Simulation summary

Bi_2 supported on CH3-passivated Si(111), every top-layer Si atom capped by a single CH3, lowest-energy structure found, unreacted with the surface by HSE06+D3(BJ)//r2SCAN+rVV10 (remark: the same calculation in r2SCAN+rVV10 missed its lab check) → per-atom dissociation energy of the supported cluster into isolated adatoms 1.13 eV, adatom detachment energy (one atom, final state an isolated adatom) 2.26 eV, E_b = (E_slab + n E_atom − E_cluster/slab)/n 1.37 eV
Co_3 on β-Si3N4(0001) bearing 6.0 Si-H and 6.0 NH groups per nm², most stable isomer identified, with any surface reaction by rev-vdW-DF2 (remark: the same calculation in r2SCAN+rVV10 missed its lab check; it reacts with the surface, and a lower structure may well be missing) → per-atom dissociation energy of the supported cluster into isolated adatoms 1.23 eV, energy per atom above the bulk-metal reference 1.83 eV, E_b = (E_slab + n E_atom − E_cluster/slab)/n 3.34 eV